Calculated properties

- a-InGaZnO4 (cooling rate 3 K/ps), O atom (bonded to 3 In; to 3 In and 1 Ga without the defect; 2.63 Å from the defect) at an O vacancy (charge +2; the missing O was bonded to 1 In, 1 Ga and 1 Zn; nearest metals Zn at 2.2 Å, Ga at 2.5 Å, In at 2.7 Å, Ga at 3.2 Å and In at 3.4 Å): LAK on r2SCAN geometries (remark: such values missed their lab check; a learned potential made the glass) ¹⁷O NMR quadrupolar coupling parameter C_Q 3.88 MHz